First-principles data

We ran r²SCAN on La2MoO6 [P21/c, #14] and found that its field gradient Vzz (La) is -12.5 ×10²¹ V/m², its field gradient's asymmetry (La) is 0.42, its quadrupole coupling size (La) is 62.0 MHz, its highest NQR line (La) is 13.1 MHz, its field gradient Vzz (Mo) is -3.48 ×10²¹ V/m² and its field gradient's asymmetry (Mo) is 0.47.

We ran r²SCAN on inverse perovskite Ca3SnN and found that its field gradient Vzz (Ca) is -8.14 ×10²¹ V/m², its field gradient's asymmetry (Ca) is 0.00, its quadrupole coupling size (Ca) is 8.03 MHz, its highest NQR line (Ca) is 1.72 MHz, its field gradient Vzz (Sn) is 0.00 ×10²¹ V/m² and its field gradient Vzz (N) is 0.00 ×10²¹ V/m².

When Pa3UN7 [Cmcm, #63] is calculated with r²SCAN, the field gradient Vzz (U) is 83.8 ×10²¹ V/m² and the field gradient's asymmetry (U) is 0.14.

We ran r²SCAN on YHfN2 [R-3m] and found that its field gradient Vzz (N) is -0.16 ×10²¹ V/m², its field gradient's asymmetry (N) is 0.00, its quadrupole coupling size (N) is 0.081 MHz and its highest NQR line (N) is 0.061 MHz.

When ordered Ga0.5Al0.5PS4 [P222, #16] is calculated with r²SCAN+rVV10, the field gradient Vzz (Ga) is -3.24 ×10²¹ V/m², the field gradient's asymmetry (Ga) is 0.61, the quadrupole coupling size (Ga) is 13.4 MHz, the highest NQR line (Ga) is 7.11 MHz, the field gradient Vzz (Al) is -1.25 ×10²¹ V/m² and the field gradient's asymmetry (Al) is 0.39.

We ran r²SCAN on LaGaGe2 [P-3m1, #164] and found that its field gradient Vzz (La) is 0.59 ×10²¹ V/m², its field gradient's asymmetry (La) is 0.00, its quadrupole coupling size (La) is 2.94 MHz, its highest NQR line (La) is 0.629 MHz, its field gradient Vzz (Ga) is -1.68 ×10²¹ V/m² and its field gradient's asymmetry (Ga) is 0.00.

We ran r²SCAN+rVV10 on CdI2Cl8 [C2/c, #15] and found that its field gradient Vzz (Cd) is -7.27 ×10²¹ V/m², its field gradient's asymmetry (Cd) is 0.07, its field gradient Vzz (I) is -176 ×10²¹ V/m², its field gradient's asymmetry (I) is 0.05, its quadrupole coupling size (I) is 2931 MHz and its highest NQR line (I) is 879 MHz.

We ran r²SCAN on LaAgIn [Imm2, #44] and found that its field gradient Vzz (Ag) is 15.7 ×10²¹ V/m², its field gradient's asymmetry (Ag) is 0.08, its field gradient Vzz (In) is 7.97 ×10²¹ V/m², its field gradient's asymmetry (In) is 0.14, its quadrupole coupling size (In) is 149 MHz and its highest NQR line (In) is 24.7 MHz.

When Fr2RbInI6 [Fm-3m, #225] is calculated with r²SCAN+rVV10, the field gradient Vzz (Fr) is 0.00 ×10²¹ V/m², the field gradient Vzz (Rb) is 0.00 ×10²¹ V/m², the field gradient Vzz (In) is 0.00 ×10²¹ V/m², the field gradient Vzz (I) is 35.4 ×10²¹ V/m², the field gradient's asymmetry (I) is 0.00 and the quadrupole coupling size (I) is 590 MHz.

When FrLiCdSe2 [I-4m2, #119] is calculated with r²SCAN+rVV10, the field gradient Vzz (Cd) is 3.07 ×10²¹ V/m², the field gradient's asymmetry (Cd) is 0.00, the field gradient Vzz (Se) is -13.6 ×10²¹ V/m² and the field gradient's asymmetry (Se) is 0.94.

When TlAlGeO4 [P31c, #159] is calculated with r²SCAN, the field gradient Vzz (Ge) is 1.38 ×10²¹ V/m², the field gradient's asymmetry (Ge) is 0.00, the quadrupole coupling size (Ge) is 6.55 MHz and the highest NQR line (Ge) is 1.09 MHz.

We ran r²SCAN on AgZnAl2 [R-3m, #166] and found that its field gradient Vzz (Al) is -1.16 ×10²¹ V/m², its field gradient's asymmetry (Al) is 0.00, its quadrupole coupling size (Al) is 4.13 MHz and its highest NQR line (Al) is 1.24 MHz.

We ran r²SCAN+U on NaCuNiF6 [P-31c, #163] and found that its field gradient Vzz (F) is 10.5 ×10²¹ V/m² and its field gradient's asymmetry (F) is 0.94.

When BaAg2Se2 [I4/mmm] is calculated with r²SCAN+rVV10, the field gradient Vzz (Se) is 8.72 ×10²¹ V/m² and the field gradient's asymmetry (Se) is 0.00.

When Na2AgCdCl5 [Cmc21, #36] is calculated with r²SCAN+rVV10, the field gradient Vzz (Ag) is -7.53 ×10²¹ V/m², the field gradient's asymmetry (Ag) is 0.22, the field gradient Vzz (Cd) is -6.37 ×10²¹ V/m² and the field gradient's asymmetry (Cd) is 0.22.

When CsRuInH6 [P312, #149] is calculated with r²SCAN, the field gradient Vzz (Cs) is -15.5 ×10²¹ V/m², the field gradient's asymmetry (Cs) is 0.00, the quadrupole coupling size (Cs) is 1.28 MHz, the highest NQR line (Cs) is 0.275 MHz, the field gradient Vzz (Ru) is -0.107 ×10²¹ V/m² and the field gradient's asymmetry (Ru) is 0.00.

When RbTaOBr4 [C2, #5] is calculated with r²SCAN+rVV10, the field gradient Vzz (Rb) is 3.08 ×10²¹ V/m², the field gradient's asymmetry (Rb) is 0.60, the quadrupole coupling size (Rb) is 9.95 MHz, the highest NQR line (Rb) is 5.27 MHz, the field gradient Vzz (Ta) is -55.2 ×10²¹ V/m² and the field gradient's asymmetry (Ta) is 0.11.

We ran r²SCAN on SrZn2GaAl [I4mm, #107] and found that its field gradient Vzz (Sr) is 2.17 ×10²¹ V/m², its field gradient's asymmetry (Sr) is 0.00, its quadrupole coupling size (Sr) is 16.0 MHz, its highest NQR line (Sr) is 2.67 MHz, its field gradient Vzz (Zn) is -2.15 ×10²¹ V/m² and its field gradient's asymmetry (Zn) is 0.12.

We ran r²SCAN on LaZn3As3 [R-3, #148] and found that its field gradient Vzz (La) is -0.83 ×10²¹ V/m², its field gradient's asymmetry (La) is 0.00, its quadrupole coupling size (La) is 4.14 MHz, its highest NQR line (La) is 0.887 MHz, its field gradient Vzz (Zn) is 1.16 ×10²¹ V/m² and its field gradient's asymmetry (Zn) is 0.75.

When CaNi2O4 [Cmcm, #63] is calculated with r²SCAN+U, the field gradient Vzz (Ca) is 2.40 ×10²¹ V/m², the field gradient's asymmetry (Ca) is 0.18, the quadrupole coupling size (Ca) is 2.37 MHz, the highest NQR line (Ca) is 0.506 MHz, the field gradient Vzz (Ni) is -2.10 ×10²¹ V/m² and the field gradient's asymmetry (Ni) is 0.31.

When Ag2ZnPdF6 [P21/c] is calculated with r²SCAN, the field gradient Vzz (Ag) is 5.51 ×10²¹ V/m², the field gradient's asymmetry (Ag) is 0.67, the field gradient Vzz (Zn) is -6.61 ×10²¹ V/m², the field gradient's asymmetry (Zn) is 0.07, the quadrupole coupling size (Zn) is 19.5 MHz and the highest NQR line (Zn) is 5.85 MHz.

We ran r²SCAN+rVV10 on Bi3Se2S2 [C2/m, #12] and found that its field gradient Vzz (Se) is -13.3 ×10²¹ V/m², its field gradient's asymmetry (Se) is 0.28, its field gradient Vzz (S) is -3.73 ×10²¹ V/m², its field gradient's asymmetry (S) is 0.18, its quadrupole coupling size (S) is 6.26 MHz and its highest NQR line (S) is 3.15 MHz.

When RhCuSb6 [C2/m, #12] is calculated with r²SCAN+rVV10, the field gradient Vzz (Rh) is -1.59 ×10²¹ V/m², the field gradient's asymmetry (Rh) is 0.88, the field gradient Vzz (Cu) is 0.56 ×10²¹ V/m², the field gradient's asymmetry (Cu) is 0.61, the quadrupole coupling size (Cu) is 2.97 MHz and the highest NQR line (Cu) is 1.58 MHz.

When CH8BLiN2O [C2/c, #15] is calculated with r²SCAN+rVV10, the field gradient Vzz (B) is -0.31 ×10²¹ V/m², the field gradient's asymmetry (B) is 0.81, the quadrupole coupling size (B) is 0.300 MHz, the highest NQR line (B) is 0.165 MHz, the field gradient Vzz (C) is 2.91 ×10²¹ V/m² and the field gradient's asymmetry (C) is 0.01.